According to HSE06 on r2SCAN geometries, an In atom (with a share of the trapped electrons; neighbours O at 2.13, 2.14, 2.18 and 2.19 Å; nearest metal Ga at 2.66 Å; 2.27 Å from the defect) at an O vacancy holding one H (charge -1; as H on metal; the missing O was bonded to 1 In and 2 Ga; nearest metals Ga at 1.6 Å, Ga at 1.8 Å, In at 2.3 Å, Zn at 3.2 Å and Zn at 3.2 Å) in a-InGaZnO4 at a low density of 4.75 g/cm³ (remark: such values missed their lab check, which had only other elements; a learned potential made the glass; metals trap two of the electrons, and in HSE06 such forms are almost never as stable as charge +1) has a QCC C_Q for In-115 of 248 MHz and a quadrupolar asymmetry parameter ηQ of 0.20.